Simulation summary

At the rev-vdW-DF2 level, *SiCl₂ → *SiCl + *Cl on Rh(111) predosed with silicon to 15.9 atoms nm⁻² (in-plane cell area 1.01 nm²) (remark: not checked against measurements) shows a surface reaction energy ΔE, each adsorbate in its own cell of 0.19 eV.
At the optB88-vdW//rev-vdW-DF2 level, SiH₄* → SiH₃* + H* on Co/Si-terminated CoSi(100) (remark: not checked against measurements) shows a surface reaction energy ΔE, each adsorbate in its own cell of -0.27 eV.
At the optB88-vdW//r2SCAN+rVV10 level, the reaction Hf(NMe2)4 → C8H23HfN4* + H* (by C-H scission, on the surface's metal atoms; Hf(NMe2)4 = tetrakis(dimethylamido)hafnium) on W(110) with a (2×1) array of threefold-coordinated O adatoms at a coverage of 0.5 ML (A = 1.13 nm² per cell) (remark: not checked against measurements) shows a ΔE, separated reactants → adsorbed products of -2.46 eV.
According to optB88-vdW//rev-vdW-DF2, the Langmuir–Hinshelwood step Al(N(CH₃)₂)2* + TiF₄* → Al(N(CH₃)₂)2F* + TiF₃* on the Al-terminated Al₃Ti(110) slab (remark: this method puts whole depositions too far uphill) has a surface reaction energy ΔE, each adsorbate in its own cell of 0.35 eV.
At the r2SCAN+rVV10//rev-vdW-DF2 level, SiBr₂N(CH₃)₂* → N(CH₃)₂* + SiBr₂* on the Si-terminated ZrSi₂(021) surface (c < a < b) (remark: not checked against measurements) shows a surface reaction energy ΔE, each adsorbate in its own cell of -0.64 eV.
At the HSE06-D3(BJ)//r2SCAN+rVV10 level, the reaction O-AlMe2* + H2O + H2O → O-AlMe(OH)* + CH4 + H2O (co-reactant's ligand exchange; following O-H* + AlMe3 → O-AlMe2* + CH4; the grafted Al is bonded to one O and one OH of the surface) on alpha-cristobalite SiO₂ (101) surface, single silanol coverage 4.9 /nm² (A = 1.63 nm² per surface cell) (remark: not checked against measurements) shows a reaction energy after desorption of the gaseous product, relative to the separated reactants of -1.53 eV, an energy change from the separated reactants to the separated products, at the energetically preferred site found of -1.78 eV, a reaction energy to the adsorbed product state, referenced to the separated reactants, before desorption of -2.15 eV and a total desorption energy for the two gaseous byproducts of 0.62 eV.
At the r2SCAN+rVV10//rev-vdW-DF2 level, the reaction SiH2Cl2* → SiH2Cl* + Cl* on Si-terminated CoSi2(111) precovered with 6.3 CH2CHCH2 per nm² (1.12 nm² cell) (remark: not checked against measurements; the surface itself rearranges; the layer rearranges into a higher form than its reference, and a lower one may exist; the search may have missed a lower arrangement of the layer) shows a surface reaction energy ΔE, each adsorbate in its own cell of 0.86 eV.
At the rev-vdW-DF2 level, the surface reaction SiF₃_ads → SiF₂_ads + F_ads on single-crystal Mo(111) (remark: not checked against measurements) shows a surface reaction energy ΔE, each adsorbate in its own cell of 0.00 eV.
At the optB88-vdW//r2SCAN+rVV10 level, the reaction O-H* + PCl3 → O-PCl2* + HCl on amorphous HfO₂ film surface with an areal OH density of 6.7/nm² (A = 1.19 nm² per cell) (remark: not checked against measurements; one patch of a glass that a learned potential made; other bonds change too) shows an overall energy change of reaction from isolated reactants to isolated products of -0.34 eV.
According to r2SCAN+rVV10//rev-vdW-DF2, the reaction TaCp(NH)(CO)* → TaCp(CO)* + NH* on N-terminated ε-TaN(10-11) (remark: this method puts whole depositions too far uphill) has a surface reaction energy ΔE, each adsorbate in its own cell of -0.59 eV.
At the RPBE//rev-vdW-DF2 level, SiBrI* dissociation into SiBr* and I* on the Si-terminated C49-TiSi₂(021) surface (a < c < b) (remark: not checked against measurements) shows a surface reaction energy ΔE, each adsorbate in its own cell of -0.98 eV.
At the rev-vdW-DF2 level, the elementary step AlClF* + * → AlCl* + F* on RuAl(100) with Al termination (remark: this method puts whole depositions too far uphill) shows a surface reaction energy ΔE, each adsorbate in its own cell of 0.38 eV.